Computed values

Task: estimate the r2SCAN meta-GGA result for tetragonal Bi₂Cu₂ZrO₄Se₂ (I4/mmm).
Answer: band gap pressure coefficient 22.9 meV/GPa, calculated volume deformation potential of the band gap aV -2.56 eV, calculated aV (lowest direct gap) -5.90 eV and bulk modulus under hydrostatic loading 112 GPa

Q: What does r2SCAN meta-GGA give for trigonal YBiIrO₆ (P3̄1c)?
A: The band gap pressure coefficient is -49.9 meV/GPa, the calculated volume deformation potential of the band gap aV is 5.37 eV, the calculated aV (lowest direct gap) is 5.95 eV, the log-log slope of magnetic moment versus volume is 0.95 and the bulk modulus under hydrostatic loading is 108 GPa.

Task: estimate the r2SCAN+rVV10 result for HfSnS3 (Pnma).
Answer: band gap pressure coefficient -127 meV/GPa, calculated volume deformation potential of the band gap aV 3.83 eV, calculated aV (lowest direct gap) 3.73 eV and bulk modulus under hydrostatic loading 30.1 GPa

Task: estimate the r2SCAN+rVV10 result for rhombohedral CrZr₆I₁₂ (R3̄).
Answer: band gap pressure coefficient -41.3 meV/GPa, calculated volume deformation potential of the band gap aV 0.89 eV, calculated aV (lowest direct gap) 0.69 eV and bulk modulus under hydrostatic loading 21.5 GPa